Calculated properties

Compound  Space group  System  Functional  Remark  E$_{form}$ [eV]
Pb$_3$Cd$_2$S$_5$  C2/m  neutral V$_{S}$ center (site 2 of 3), 30-atom supercell, referenced to the pure elements  SCAN  doubtful: it includes the strain energy of another functional's geometry  2.44
Mg$_2$OS  Pmmn  neutral Mg$_{i}$ center, 32-atom supercell, referenced to the pure elements  LAK  doubtful: it includes the strain energy of another functional's geometry  6.53
Y2Ni4GeAs3  P-4m2  neutral Ni-on-As antisite (4-fold site), 30-atom cell, from the pure elements  r²SCAN  -  0.50
MgCu$_3$Zn$_9$  P$\bar{1}$  neutral Mg$_{Zn}$ center (14-fold site), 26-atom supercell, referenced to the pure elements  vdW-DF-C09  doubtful: it includes the strain energy of another functional's geometry  -0.07
La$_3$Pt$_2$NiIn$_3$  P31m  neutral Ni$_{Pt}$ center, 27-atom supercell, referenced to the pure elements  PET-OMat-S (machine-learned potential)  -  1.65
Hg$_3$Zn$_3$Se$_2$Te$_4$  Cm  neutral Se$_{Te}$ center (next to 3 Hg and 1 Zn), 36-atom supercell, referenced to the pure elements  r²SCAN+rVV10  -  -0.28
Zr$_4$BN$_2$  P2$_1$/m  neutral V$_{N}$ center, 28-atom supercell, referenced to the pure elements  r²SCAN  -  4.30
La$_3$Zn$_2$Ga  Cmmm  neutral V$_{Ga}$ center, 24-atom supercell, referenced to the pure elements  r²SCAN  -  1.47
Hf$_3$Rh$_2$NiGa$_2$Al  Cm  neutral N$_{i}$ center, 27-atom supercell, referenced to the pure elements  r²SCAN  doubtful  -0.90
Sb3O4Cl  P2/c  neutral O vacancy (2-fold site), 32-atom cell, from the pure elements  GGA-PBEsol  -  3.25
In4GaPSb4  Cm  neutral In-on-Sb antisite (site 1 of 4), 30-atom cell, from the pure elements  r²SCAN  -  1.60
Li2TlAlSe4  I-4  neutral Li vacancy (site 2 of 2), 32-atom cell, from the pure elements  r²SCAN  -  3.59